{"compound": "GaPtSc₂", "space_group": "P4/mmm, no. 123", "method": "LDA", "volume [Å³/atom]": 17.2}